crystal  space group  method  density [g/cm3]  energy relative to the most stable decomposition products [meV per atom]  D(EF) [per eV per atom]
SrYSc4Ga2Si2S2  Pmmn, #59  DFT (PBEsol)  4.26  19  0.50